We ran r2SCAN meta-GGA on chalcopyrite GeSb2Zn ((001) plane strained biaxially by +3%) and found that its strain along the (001) plane normal is -2.807 %.
When Mg5SSe4 (space group I4/mmm) ((001) plane strained biaxially by -1.5%) is calculated with r2SCAN meta-GGA, the strain along the (001) plane normal is 0.919 %.
We ran r2SCAN meta-GGA on MgSe3Zn2 (space group I-4m2) ((001) plane strained biaxially by -1%) and found that its strain along the (001) plane normal is 1.181 %.
We ran r2SCAN meta-GGA on Al4AsP3 (space group P-4m2) ((001) plane strained biaxially by +2%) and found that its strain along the (001) plane normal is -1.989 %.
When CrFeV4 (space group P4/mmm) ((001) plane strained biaxially by +1%) is calculated with r2SCAN meta-GGA, the strain along the (001) plane normal is -0.734 %.
We ran r2SCAN meta-GGA on AgAlSe2 (space group P-4m2) ((001) plane strained biaxially by +1.5%) and found that its strain along the (001) plane normal is -1.810 %.
We ran HSE06 hybrid DFT on MgNiO2 (space group I4_1/amd) ((001) plane strained biaxially by +1%) (remark: not the ground state) and found that its strain along the (001) plane normal is -0.625 %.
We ran HSE06 hybrid DFT on Ga3BP4 (space group P-4m2) (+1.5% biaxial strain in the (001) plane) and found that its strain along the (001) plane normal is -1.092 %.
We ran r2SCAN meta-GGA on Pd2Ta3 (space group I4/mmm) ((001) plane strained biaxially by +1%) and found that its strain along the (001) plane normal is -1.135 %.
When GeLi2MoN4 (space group I-4) ((001) plane strained biaxially by +2%) is calculated with HSE06 hybrid DFT, the strain along the (001) plane normal is -1.876 %.
We ran r2SCAN meta-GGA on Ga2GeTe (space group I-42d) ((001) plane strained biaxially by +3%) and found that its strain along the (001) plane normal is -2.594 %.
We ran r2SCAN meta-GGA on AgCuGeTe4Zn (space group I-4) ((001) plane strained biaxially by +1.5%) and found that its strain along the (001) plane normal is -1.878 %.
When stannite-type Cu2GeS4Zn ((001) plane strained biaxially by -0.5%) is calculated with HSE06 hybrid DFT, the strain along the (001) plane normal is 0.589 %.
We ran r2SCAN meta-GGA on t-HfO2 ((001) plane strained biaxially by -3.6%) and found that its strain along the (001) plane normal is 1.944 %.
We ran r2SCAN meta-GGA on LaPt2ScZn (space group I-4m2) ((001) plane strained biaxially by -3%) and found that its strain along the (001) plane normal is 3.315 %.
When TmBi2O4Br (space group P4/mmm) (+1.5% biaxial strain in the (001) plane) is calculated with GGA-PBEsol, the strain along the (001) plane normal is -1.219 %.